DD-PBE0 on HSE06 geometries predicts that Rh at the Zr position in monoclinic zirconia (charge +2, spin 3/2, about C1 symmetry, nucleus: Zr with 7 O at 2.03 to 2.29 Å, 3.8 Å from the atom with the most spin) (remark: hardly checked against measurements for such a metal; a lower, rearranged state exists; the isotropic part is numerically unsure by about 3 MHz; the isotropic part lacks core polarization) has an a$_{iso}$(⁹¹Zr) of 3.10 MHz. r²SCAN on HSE06 geometries predicts that a Sr–Ti defect pair (Sr$_{\mathrm{Hf}}$–Ti$_{\mathrm{Hf}}$) in HfZrO$_4$ (HZO) (Pc) (polar orthorhombic phase, Hf and Zr in alternate (001) planes, charge -1, spin 1/2, about C1 symmetry, nucleus: Zr with 7 O at 2.02 to 2.30 Å, 3.97 Å from the atom with the most spin) (remark: this charge is never the stable one; the isotropic part is numerically unsure by about 3 MHz; the isotropic part lacks core polarization; in a test radical the isotropic part was over 25% off the all-electron value) has an a$_{iso}$(⁹¹Zr) of -17.0 MHz.